clean Cu(111) surface, surface Cu atom (bonded to 9 Cu, and to 2 Si of the adsorbate; 0.1 Å above the adsorbate-free surface's top heavy atom; one of 2 alike) beside intact adsorbed Si3H8, adsorbed at an areal density of 1.14/nm² / PBEsol ΔSCF on r2SCAN+rVV10 geometries (remark: its lab check passed, but had no case like this; partly dissociated, with a bond stretched by over 18%) / binding energy of the Cu 2p3/2 photoemission line (zero at the Fermi level, calibrated using one measured line) 933.43 eV / ΔEB(Cu 2p3/2) relative to the substrate line 0.62 eV